First-principles data

formula & space group & system & functional & remark & D(E) averaged from about 0.4 eV below to about 0.4 eV above E$_F$ [states/eV per atom] \\
\hline
tetragonal ZrNi$_2$Ge$_3$ & No. 139 & Sn substituting for Ge (7-fold site), 1 in 12 & HSE06 & - & 0.268 \\
rhombohedral Ca$_2$Rh$_3$As & No. 166 & Ag substituting for Rh, 1 in 12 & SOGGA & - & 0.511 \\
tetragonal ZnGa$_3$Al$_{12}$ & No. 123 & neutral vacancy on the Al sublattice (site 4 of 5), 32-atom cell & HSE06 & - & 0.358 \\
tetragonal Pd$_3$AgCu$_2$ & No. 123 & neutral vacancy on the Ag sublattice, 24-atom cell & rev-vdW-DF2 & doubtful & 1.208 \\